Computed values

* Ba2ZnCd3Ge4 (space group C222), on the lattice of Ba2MgCd3Ge4: DFT-r2SCAN (remark: without LO-TO splitting) highest phonon wavenumber at q = 0 (without LO–TO splitting) 189 cm-1